Simulation summary

1. YTaAl [P4/nmm], (100)-oriented surface, 6.1 Å film: HSE06 calculated band-gap energy 0.0 eV
2. Ag₂GeTe₃ [Cmc2₁], (010)-oriented surface, 7.6 Å film: PBEsol+D3(BJ) calculated band-gap energy 0.7 eV [measured: bulk Ag2GeTe3 (phase not stated): band gap 0.25 eV (existence of the compound disputed)]
3. BaSrSn₂N₄ [I-4]: B1WC calculated band-gap energy 2.4 eV
4. Ag₂Cu₃F₈ [C2/m], (110)-oriented surface, 5.1 Å film: PBEsol+U calculated band-gap energy 0.0 eV
5. Co₅NiGa₆ [Cmmm], (010)-oriented surface, 12.0 Å film: WC calculated band-gap energy 0.0 eV
6. VGe2 [P6222]: PBEsol+SOC calculated band-gap energy 0.0 eV
7. IrPt3Sb8 [R-3], (0001) surface, 7.5 Å film: PBEsol calculated band-gap energy 0.0 eV
8. HfAuAg [P4/nmm], (100)-oriented surface, 8.6 Å film: HSE06 calculated band-gap energy 0.0 eV
9. Mg₂Pb₃S₃Se₂ [R3m], (11-20)-oriented surface, 6.0 Å film: PBEsol calculated band-gap energy 0.4 eV
10. Ti₆Ni₂N [C2/m], (100)-oriented surface, 15.1 Å film: HISS calculated band-gap energy 0.0 eV
11. θ-CuGa₂ [P4/mmm], (001)-oriented surface, 11.5 Å film: WC calculated band-gap energy 0.0 eV
12. Mg₂Pd₃Zn [P4/mmm], (110)-oriented surface, 8.4 Å film: HSE06 calculated band-gap energy 0.0 eV
13. Pt₄NiCu₄, (001) surface slab, about 7 Å thick (on the ordered crystal's own axes), with Au for the outermost Cu: r2SCAN calculated band-gap energy 0.0 eV
14. La₂PTe [R3m], (11-20)-oriented surface, 17.0 Å film: r2SCAN+SOC calculated band-gap energy 0.0 eV
15. Mn₂Pd₆Ag [C2/m], (100)-oriented surface, 4.1 Å film: PBEsol+DMFT (remark: not the ground state) calculated band-gap energy 0.0 eV
16. CaIrGa₃ [I4mm]: r2SCAN+SOC calculated band-gap energy 0.0 eV
17. InSn₃, (0001) surface slab, about 11 Å thick: HSE12s+SOC calculated band-gap energy 0.0 eV
18. Ag₂SnSe₃ [Imm2], (010)-oriented surface, 6.3 Å film: HSE06 calculated band-gap energy 0.9 eV [measured: bulk Ag2SnSe3 (phase not stated): band gap 0.81 eV (293 K, photoelectric gap, photoconductivity)]
19. barium hexafluorozirconate [Cmme]: vdW-DF-cx (remark: doubtful: it relaxed to a cell whose proportions differ from the given one's by over 8%) calculated band-gap energy 6.0 eV
20. ZrRhAg₂ [I4/mmm]: HSE06 calculated band-gap energy 0.0 eV
21. Mo₃Zn₂N [P4₁32], (001)-oriented surface, 10.1 Å film: HSE06 calculated band-gap energy 0.0 eV
22. Pb4SnSe2Te3 [C2/m], (010) surface, 4.4 Å film: HSE06 calculated band-gap energy 1.8 eV
23. In₂Al₂BAs₅ [R3m], (11-20)-oriented surface, 4.0 Å film: HSE06 calculated band-gap energy 2.1 eV
24. RuPdSb [F-43m]: HSE06 calculated band-gap energy 0.0 eV
25. La₅SiTe₄ [I4/m]: PBEsol calculated band-gap energy 0.0 eV
26. Pd₂Al, (001) surface slab, about 15 Å thick, with Pt for the outermost Pd: r2SCAN calculated band-gap energy 0.0 eV
27. Sc₃Ru₃BP₂ [P-62m], (10-10)-oriented surface, 11.3 Å film: HSE12s calculated band-gap energy 0.0 eV
28. UWC2 [Pnma], (001) surface, 5.5 Å film: r2SCAN+D3(BJ) calculated band-gap energy 0.0 eV
29. Y3RhPd2InSn2 [Amm2], (110) surface, 3.6 Å film: r2SCAN calculated band-gap energy 0.0 eV
30. Rb₂Cd₂SSe₂ [C2/m], (110)-oriented surface, 12.2 Å film: PBEsol calculated band-gap energy 1.7 eV
31. Ba5Ag [P4/mmm], (110) surface, 8.8 Å film: HISS calculated band-gap energy 0.0 eV
32. ScNbSi [I4/mmm]: HISS calculated band-gap energy 0.0 eV